Task: estimate the GGA-PBEsol result for Sn2Mg3CdO8 (Imm2, no. 44) (+0.75% shear strain between [010] and [100]).
Answer: energy relative to the unstrained cell 0.082 meV/atom and shear stress 0.281 GPa

Task: estimate the rigid-ion Morse (force field) result for ZrSiO4 (I41/amd) (-1.5% biaxial strain in the (100) plane).
Answer: energy relative to the unstrained cell 9.282 meV/atom and mean in-plane stress, positive in tension -9.384 GPa

Q: What does PBE+D3(BJ) give for Cu2Mg (I4/mmm, no. 139) (+3% uniaxial strain along [100], other dimensions held) (remark: doubtful)?
A: The energy relative to the unstrained cell is 3.224 meV/atom.

Task: estimate the PBE+D3 result for GaAl2InO6 (R3, no. 146) (+1% biaxial strain in the (0001) plane).
Answer: energy relative to the unstrained cell 2.812 meV/atom and mean in-plane stress, positive in tension 4.449 GPa

Task: estimate the GGA-PBE result for AlSc2YN4 (I-4m2, no. 119) (+0.75% uniaxial strain along [100]).
Answer: energy relative to the unstrained cell 0.533 meV/atom and uniaxial stress, positive in tension 2.037 GPa

Q: What does bond-order (force field) give for CdZnTe2 (R3m) (-3% biaxial strain in the (0001) plane)?
A: The energy relative to the unstrained cell is 11.97 meV/atom and the mean in-plane stress, positive in tension is -2.243 GPa.

Task: estimate the PET-OMat-S (machine-learned potential) result for Al3La3N2O6 (Cm, no. 8) (+2.4% uniaxial strain along [001], other dimensions held).
Answer: energy relative to the unstrained cell 5.244 meV/atom and uniaxial stress, positive in tension 4.443 GPa

Task: estimate the MACE-MPA-0 (machine-learned potential) result for SnGe2SiO8 (Pm) (-4.5% uniaxial strain along [010]).
Answer: energy relative to the unstrained cell 23.85 meV/atom and uniaxial stress, positive in tension -17.57 GPa